solid Ag(C8H23Si3)(C11H20N2) (C8H23Si3 has SMILES CC[Si-]([Si](C)(C)C)[Si](C)(C)C, C11H20N2 has SMILES CC(C)(C)n1[c-][n+](C(C)(C)C)cc1), molecular crystal, SG P$\bar{1}$, 2 f.u./primitive cell by rev-vdW-DF2 (remark: this method missed its lab check on differences between like compounds) => ZPE correction to the sublimation energy -3.4 kJ/mol
amorphous InGaZnO_x (In/Ga/Zn molar ratio 4/2/3), Zn atom (neighbours O at 1.88, 2.12 and 2.12 Å; H at 1.57 Å; nearest metal In at 2.83 Å; 1.57 Å from the defect) at an O vacancy holding one H (charge 0; as H on metal; the missing O was bonded to 3 In and 1 Zn; nearest metals In at 1.9 Å, In at 2.4 Å, Zn at 2.5 Å, In at 2.6 Å and Zn at 3.6 Å) by HSE06 on r2SCAN geometries (remark: not checked against measurements; a learned potential made the glass; it may ionize in a larger cell; the isotropic part lacks core polarization; this form is never the stable one in HSE06) => A$_{iso}$(⁶⁷Zn) 49.0 MHz, smallest-magnitude principal component of the zinc-67 hyperfine interaction 46.3 MHz, intermediate-magnitude principal component of the zinc-67 hyperfine interaction 47.5 MHz, ⁶⁷Zn hyperfine coupling A$_{zz}$ (largest-magnitude principal value) 53.2 MHz
vitreous WO$_{3}$, reaction W-O + H2O → W-OH + H-O of one molecule with one W-O bond, mean of representative bonds, n = 3 by PBE0-D3(BJ) on r2SCAN+rVV10 geometries (remark: barely checked against measurements; a learned potential made the glass; its cells are open ones, with large voids; probably about 0.2 eV too low, to judge by coupled cluster on molecules; the search is unsure in glasses with a metal; at some sites the attacked bond doesn't fully break; at some sites a higher saddle may lie on the way) => transition-state energy relative to the gas-phase molecule and pristine glass 0.54 eV
initially clean InP(110) after adsorption of 2.7 N atoms per nm², reaction N(g) → N(surface), cell area 1.47 nm² by r2SCAN+rVV10 (remark: this method missed its lab check on metals; a rebuilt layer, which a real surface needn't reach) => average ΔE of reaction over the coverage range from zero to the present coverage -4.73 eV
α-cristobalite SiO$_{2}$(101) slab bearing 4.9 single silanols (≡Si-OH) per square nanometer of surface, band of the C-H stretch of CH bonded to two C and Hf (10 modes per cell) at the reacting site before the step O-Hf(C5H5)2Cl* + H2O → O-Hf(C5H5)2(OH)* + HCl (earlier: HfCp2Cl2 binds at O-H and loses Cl as HCl), simulation cell of 1.6 nm² by PBEsol (remark: not checked against measurements) => integrated IR absorption intensity per cell, polarised along the surface normal 21 km/mol
germanium atom replacing aluminum at the Σ3 [1$\bar{1}$0](111) symmetric tilt grain boundary in RuAl of CsCl type, 1 solute atom per 0.62 nm² by PBEsol (remark: not checked against measurements; the fracture surfaces are metastable) => ΔW$_{sep}$ per solute atom (Rice-Wang), as-cleaved solute site, negative for embrittlement -0.63 eV
monoclinic HfO2 (P21/c), Al on Hf's site next to interstitial Cu, charge -1, spin 1/2, about C1 symmetry, nucleus: O with 1 Al at 1.89 Å, 1 Cu at 1.95 Å and 2 Hf at 2.12 to 2.16 Å, 1.95 Å from the atom with the most spin by DD-PBE0 on HSE06 geometries (remark: this charge is never the stable one; the sign means little, as η is near 1) => nuclear quadrupole coupling constant of ¹⁷O -1.90 MHz
interstitial O atom in the vicinity of the a-Al$_{2}$O$_{3}$/a-SiO$_{2}$ interface, 0.9 Å from interface 2 in a-Al$_{2}$O$_{3}$, bonded to 4 Al for q = +2 and to 4 Al for q = -2 by HISS (remark: one site in one model; the defect moves or rebonds away from this site; the same calculation in HSE06 missed its lab check) => (0/-2) charge transition level above the a-Al$_{2}$O$_{3}$ VBM 2.03 eV
amorphous ternary oxide containing indium and gallium in a mole ratio of 1 to 1, Ga atom (bonded to 4 O at 1.85 to 1.89 Å), undefected host, quenched structure no. 7 by r2SCAN (remark: such values missed their lab check; a learned potential made the glass) => NQCC C_Q for Ga-71 -10.4 MHz, EFG asymmetry parameter η 0.85
surface formed by adsorbing HBr on bare GaN(10$\bar{1}$0) at an areal density of 6.1 nm⁻², removal of one surface atom as NH3(g), cell area 0.99 nm² by HSE06//r2SCAN+rVV10 (remark: not checked against measurements; an upper bound) => ΔE$_{removal}$ at the most favorable site found, with any ligands drawn from the surface 3.78 eV
amorphous In-Ga oxide (In:Ga = 3:1), Ga atom (bonded to 4 O and 1 H; to 4 O without the defect; 2.09 Å from the defect) at interstitial H (charge -1; as H on metal; nearest metals In at 1.8 Å, Ga at 2.1 Å, In at 2.7 Å, In at 2.9 Å and In at 3.3 Å) by r2SCAN (remark: such values missed their lab check; a learned potential made the glass; usually not the lowest form at this charge) => NQCC C_Q for Ga-71 16.1 MHz, EFG asymmetry parameter η 0.38
neutral Si–N hydrolysis of Si(NH$_{2}$)$_{2}$(OH)-NHSiH$_{3}$ (Si3N4 cluster model) in water, pure water, 6 explicit water molecules added, via the associative pathway by ωB97M-V/SMD//B3LYP-D4 (remark: this method missed its lab check) => electronic energy of adduct INT3 minus the sum of the electronic energies of the isolated reactants -87.8 kJ/mol, electronic energy of the fourth saddle point (hydrogen transfer) measured from the separated-reactant limit -32.6 kJ/mol, ΔE$_{el}$ for separated reactants → Int4 (adduct) -48.9 kJ/mol, electronic energy of transition state 5 (H transfer) vs. separated reactants -48.3 kJ/mol, E$_{el}$(INT5, adduct) − E$_{el}$(separated reactants) -56.1 kJ/mol, sixth-TS electronic energy referenced to the separated reactants, Si-N breaks -51.7 kJ/mol
clean Ru(0001), band of the wag of CH2 bonded to O and Ru (one mode per cell) at the reacting site after the step OMe* → H2C=O* + H* (earlier: OMe is adsorbed alone), simulation cell of 1.0 nm² by rev-vdW-DF2 (remark: such values missed their lab check in r2SCAN+rVV10; the product may have lower forms) => harmonic vibrational frequency 1096 1/cm
beta-Ga2O3 (C2/m), Ag on Ga's site, charge +1, spin 1/2, on the Ga site with 6 O at a mean 2.00 Å, about C1 symmetry, nucleus: O with 2 Ga at 1.87 to 2.00 Å and 1 Ag at 2.00 Å, 3.23 Å from the atom with the most spin by DD-PBE0 on HSE06 geometries => isotropic ¹⁷O HFCC -15.1 MHz, anisotropic part b of the ¹⁷O hyperfine interaction (A∥ = a$_{iso}$ + 2b) -10.2 MHz, net spin within the atom's Voronoi cell 0.057 electrons
ionizing electron–Nb(NH$_{2}$)$_{5}$ collision producing Nb(NH$_{2}$)$_{4}$ + NH$_{2}$⁺ + 2e in the gas phase by CCSD(T)//ωB97X-D3(BJ) (remark: not checked against measurements) => 0 K thermochemical limit for the reaction 13.99 eV
amorphous ternary oxide containing indium and gallium in a mole ratio of 1 to 2, O atom (bonded to 4 Ga; 3.39 Å from the defect) at an O vacancy (charge 0; the missing O was bonded to 2 In and 1 Ga; nearest metals Ga at 1.6 Å, In at 1.7 Å, In at 2.7 Å, In at 2.9 Å and Ga at 3.4 Å) by r2SCAN (remark: not checked against measurements; a learned potential made the glass; with the core hole its sign may differ) => initial-state O 1s core-level shift (CLS) from the mean O binding energy in the defect-free film 0.41 eV, initial-state O 1s core-level shift (CLS) from the same atom's binding energy in the pristine structure -0.34 eV
amorphous In-Ga-Zn oxide (In:Ga:Zn = 1:4:1), O atom (bonded to 2 In, 1 Ga and 1 Zn; 3.09 Å from the defect) at an O vacancy holding two H (charge 0; as two H on metals; the missing O was bonded to 1 In, 1 Ga and 1 Zn; nearest metals Zn at 2.1 Å, Ga at 2.2 Å, In at 2.6 Å, Ga at 2.8 Å and Zn at 3.1 Å) by r2SCAN (remark: such values missed their lab check; a learned potential made the glass) => NQCC C_Q for ¹⁷O 3.45 MHz, EFG asymmetry parameter η 0.29
Pd2Al3 (P-3m1), free-standing 1.17 nm thick (10-10) film, 10 atomic layers, both faces Al-terminated, 300 K, current along [0001] by PBEsol on rescaled r2SCAN geometries (remark: not checked against measurements) => ballistic conductance per unit width 5.21 G₀/nm, ballistic conductance per unit area 0.346 ×10¹⁵ S/m², ballistic conductance per unit area relative to bulk 0.752, CRTA conductivity divided by the bulk value at identical τ 0.600
O vacancy occupied by one H in amorphous indium–gallium–tin–zinc oxide with In:Ga:Sn:Zn = 2:1:1:2, n-type limit (E$_{F}$ at the CBM), references ½O$_{2}$ and ½H$_{2}$ by HSE06 (remark: a learned potential made the glass; not checked against measurements) => standard deviation of the formation energy over sites, charge state +1 0.48 eV
alpha-Al2O3 (R-3c), As on O's site, net spin 0 μB at charge +5 and 1 μB at charge +4 by HISS (remark: it has rearranged away from the named sites; an unsure charge correction; such values missed their lab check) => full width at half maximum of the emission band at 0 K for electron capture at charge +5 0.73 eV, spectral width of the emission at T = 0 K (h⁺ capture, initial q = +4) 0.72 eV
amorphous InGaZnO_x (In/Ga/Zn molar ratio 1/3/6), Zn atom (neighbours O at 1.91, 1.98, 2.01 and 2.04 Å; nearest metal Ga at 2.87 Å; 2.41 Å from the defect) at interstitial H (charge +1; as a hydroxyl; nearest metals Zn at 2.4 Å, Zn at 2.4 Å, Zn at 2.5 Å, In at 2.8 Å and Ga at 2.8 Å) by HSE06 ΔSCF on r2SCAN geometries (remark: not checked against measurements; a learned potential made the glass; includes a lasting rearrangement of the glass; without the cell's charged background, about 0.2 eV higher per unit of positive charge) => Zn 2p core-level binding energy shift relative to the Zn average in the defect-free film 0.08 eV
F/Si(100) at a coverage of 13.5 atoms/nm² (starting from the clean p(2×2) buckled-dimer surface), one impact of a neutral 35 eV Ar atom, θ = 0°, impact point 0.1 Å from the uppermost Si atom, impact parameters 1.30 Å and 1.50 Å to two F atoms at +0.8 Å and +0.6 Å relative to the top, T$_{s}$ = 0 K by r2SCAN (remark: not checked against measurements; one trajectory, not a mean) => reaction energy for initial slab + free projectile → relaxed slab + outgoing species at rest 2.55 eV
amorphous InGaZnO4 of low density (4.75 g/cm³), hydroxyl's O at interstitial H (charge -1; with two electrons trapped on metals) by HSE06 ΔSCF on r2SCAN geometries (remark: a learned potential made the glass; without the cell's charged background, about 0.2 eV higher per unit of positive charge; some sites may ionize in a larger cell; some sites aren't minima in HSE06; some sites include a lasting rearrangement of the glass; most sites are probably less stable than at charge +1) => ΔE$_{B}$(O 1s) averaged over the 7 sites with a first coordination shell of 1 In and 1 Zn, measured from the mean O value in the film without defects 0.60 eV, ΔE$_{B}$(O 1s) averaged over the 4 sites with a first coordination shell of 1 In and 2 Zn, measured from the mean O value in the film without defects 1.56 eV
ferroelectric SrBi$_{2}$Ta$_{2}$O$_{9}$, Er replacing Sr (ErSr), each chemical potential set to the energy per atom of the pure element by HSE06 (remark: the guest's 4f shell is frozen; not checked against measurements) => energy of defect formation with the Fermi level at the gap centre -2.05 eV, lowest-formation-energy charge state at midgap 1 e, formation energy at the VBM for charge state +1 -3.93 eV
interstitial H atom in the vicinity of the a-Al$_{2}$O$_{3}$/a-Si$_{3}$N$_{4}$ interface, within amorphous Al$_{2}$O$_{3}$, 4.6 Å off interface 1, attached to 1 O in charge state q = +1, to 1 Al in charge state q = -1, electron chemical potential at the VBM of a-Si$_{3}$N$_{4}$, H$_{2}$ molecules as reference by HSE06 (remark: one site in one model; not checked against measurements) => E^f (q = -1) 1.56 eV
adsorbate-free hexagonal La$_{2}$O$_{3}$(0001), F atom (bonded to 3 La of the surface; F-surface La 2.38 to 2.65 Å) of reacted hexafluorobutadiene (split into 3 × F (on La) and C4F3 (on La and O)), at a coverage of 0.83/nm² by r2SCAN ΔSCF on r2SCAN+rVV10 geometries (remark: not checked against measurements; other products may be lower; a little less sure, as it converged slowly) => F 1s binding energy shift with respect to the F–C (1.31 Å) F of the free C$_{4}$F$_{6}$ molecule -5.87 eV, final-state (screening) part of the F 1s shift (relative to F bonded to C in gaseous C4F6, F-C 1.31 Å) -2.11 eV
amorphous InGaZnO_x (In/Ga/Zn molar ratio 1/3/2), In atom (bonded to 6 O; 3.78 Å from the defect) at an O vacancy holding one H (charge +1; as H on metal; the missing O was bonded to 2 Ga and 2 Zn; nearest metals Zn at 1.7 Å, Ga at 1.9 Å, Ga at 2.3 Å, Zn at 2.4 Å and Ga at 3.4 Å) by r2SCAN (remark: not checked against measurements; a learned potential made the glass; without the cell's charged background, about 0.2 eV higher per unit of positive charge; with the core hole its sign may differ) => initial-state In 1s core-level shift (CLS) from the mean In binding energy in the defect-free film 0.05 eV, initial-state In 1s core-level shift (CLS) from the same atom's binding energy in the pristine structure 0.40 eV
SiCl$_{4}$* → SiCl$_{3}$* + Cl* step on Si-terminated NiSi$_{2}$(111) at a PF$_{3}$ precoverage of 1.7 nm⁻², A = 1.15 nm² by optB88-vdW//rev-vdW-DF2 (remark: the same calculation in rev-vdW-DF2 missed its lab check on clean surfaces' barriers; only an estimate, as no saddle converged) => E$_{a}$ from the adsorbed reactant 0.46 eV, difference in gas-referenced transition-state energy between the covered and clean surfaces (covered − clean) -0.26 eV
polar orthorhombic (Pca21) HfO2 with Al on 3.12% of the cation sites and P on 3.12% of the cation sites, stress-free, one quasi-random Hf30AlPO64 cell, single domain, axis 1 the long one and 3 along the polarization as counted from fluorite by r2SCAN+rVV10 (remark: not checked against measurements; a more distorted form of the stress-free polar phase is lower) => second-order elastic constant C11 337 GPa, second-order elastic constant C22 374 GPa, second-order elastic constant C33 382 GPa, second-order elastic constant C23 132 GPa, second-order elastic constant C13 106 GPa, second-order elastic constant C12 128 GPa
aqueous conversion of [Cu(C6H5O3)(H2O)4]⁺ (octahedral, doublet, ligand bound by 1 carbonyl O and 1 phenolic O) to [Cu(C6H5O3)(H2O)3]⁺ (square pyramidal, doublet, ligand bound by 1 carbonyl O and 1 phenolic O), balanced by liquid water; ligand, in any protonation state: maltolate by ωB97M-V/SMD//B3LYP-D4 with no outer waters (remark: not checked against measurements) => ΔG⦵ at 25 °C -3.6 kJ/mol
O vacancy near the SiO$_{2}$/polar-Al$_{0.25}$Ga$_{0.75}$N interfaces, 1.4 Å into the amorphous SiO2 from interface 1, the metal face, (0001), of Al0.25Ga0.75N against SiO2, total charge +1, reaction: H in the O vacancy → the vacancy + H on a nearby anion by HISS + transition-state theory with a kT/h prefactor (remark: one path at one site in one model; the products have a lower arrangement; not checked against measurements) => log10 of the ZPE-corrected reverse rate constant in s⁻¹ at 125 °C -9.8, log10 of the ZPE-corrected reverse rate constant in s⁻¹ at 400 °C -0.3
gaseous BCl3(OH2), name: aquatrichloroboron by G0W0@ωB97X-D3(BJ)//ωB97X-D3(BJ) => BE of occupied level 7 (levels counted from the highest, degeneracies grouped) 15.9 eV, BE of occupied level 8 (levels counted from the highest, degeneracies grouped) 17.1 eV, BE of occupied level 9 (levels counted from the highest, degeneracies grouped) 19.8 eV